Calculated properties

According to HSE06, the (102) surface of HgCd3Te4 (I-42m) (ending in HgCd3Te4 over HgCd3Te4, from the bulk band edges) has an electron affinity of 4.46 eV. At the HSE06 level, the Si2BAs (1 0 1) surface (I-42d) (top layer As, then Si, from the bulk band edges) shows an electron affinity of 4.82 eV. According to HSE06, the chalcopyrite GaAs0.5P0.5 (0 0 1) surface (I-42d) (top layer a half layer of Ga, then AsP, from the bulk band edges) has an electron affinity of 3.04 eV. At the HSE06 level, the (001) surface of Ni3Sn(PO4)4 (Pm) (ending in O over P, O, 2 O and Ni, from the bulk band edges) (remark: The electron affinity lies outside the usual range, so it may be wrong) shows an electron affinity of 9.24 eV. According to r²SCAN, the SrS3 (0 0 1) surface (P-421m) (top layer 2 S, then S, from the bulk band edges) has an electron affinity of 4.35 eV. At the HSE06 level, the yavapaiite-type SrGe(PO4)2 (0 0 1) surface (C2/m) (top layer a half layer of Sr, then O, from the bulk band edges) shows an electron affinity of -1.16 eV. According to r²SCAN, the tetragonal Lu2Ge2O7 (1 0 0) surface (top layer O, then O, O and LuGeO, from the bulk band edges) has an electron affinity of 4.31 eV. According to r²SCAN+rVV10, the (10-11) surface of Rb3Sb2Br9 (P-3m1) (ending in half a plane of Br over RbBr, from the bulk band edges) has an electron affinity of 3.61 eV. At the r²SCAN level, the (001) surface of MgZrNi2Bi2 (I-42d) (ending in half a plane of Ni over MgZrBi2, from the bulk band edges) shows an electron affinity of 3.42 eV. According to r²SCAN+U, the Bi2InCrO6 (0 0 1) surface (P21/c) (top layer BiO, then O, from the bulk band edges) has an electron affinity of 2.52 eV. According to HSE06, the (110) surface of KErW2O8 (C2/c) (ending in O over 2 O, from the bulk band edges) (remark: 4f levels left out) has an electron affinity of 2.92 eV. At the HSE06 level, the Ruddlesden-Popper Ba2ZrS4 (0 0 1) surface (top layer S, then Ba, from the bulk band edges) shows an electron affinity of 3.61 eV. At the r²SCAN level, the (11-23) surface of Ba2Ti7O16 (R-3) (ending in 2 O over 3 O, from the bulk band edges) shows an electron affinity of 3.30 eV. At the r²SCAN level, the ordered Mg0.2Zn0.8Se (10-10) surface (P3m1) (top layer Mg2Zn3Se5, then Zn5Se5, from the bulk band edges) shows an electron affinity of 3.85 eV. According to HSE06, the Zn3Mo2O9 (0 1 0) surface (P21/m) (top layer a half layer of Zn, then 2 O, from the bulk band edges) has an electron affinity of 3.48 eV. According to HSE06, the BaSn2S5 (0 1 0) surface (Pccn) (top layer BaS, then S, from the bulk band edges) has an electron affinity of 2.73 eV. At the r²SCAN level, the BaGeF6 (11-20) surface (R-3m) (top layer 2 F, then BaGeF2, from the bulk band edges) shows an electron affinity of 2.49 eV. At the r²SCAN level, the Cs3Yb(SO4)3 (0 1 0) surface (Cc) (top layer Cs (out of CsO), then O (out of CsO) and Cs, from the bulk band edges) shows an electron affinity of 4.79 eV. At the HSE06 level, the KGaCr2O8 (1 0 0) surface (C2/m) (top layer O, then O and Cr, from the bulk band edges) shows an electron affinity of 5.78 eV. At the r²SCAN level, the LuYO3 (1 1 -1) surface (C2) (top layer O, then LuO, O and 2 Y, from the bulk band edges) shows an electron affinity of 0.59 eV. According to HSE06, the (100) surface of Ga2Te5 (I4/m) (ending in Te over Te and Ga2Te, from the bulk band edges) has an electron affinity of 4.40 eV. According to HSE06, the (001) surface of AsSe2 (C2/m) (ending in Se over Se and As, from the bulk band edges) has an electron affinity of 4.24 eV. At the r²SCAN level, the Be2PN3 (1 1 0) surface (Cmc21) (top layer BePN2, then BeN, from the bulk band edges) shows an electron affinity of 1.47 eV. According to HSE06, the ordered Mg0.5Zn0.5S (1 0 0) surface (Pmc21) (top layer ZnS, then MgS, from the bulk band edges) has an electron affinity of 3.47 eV.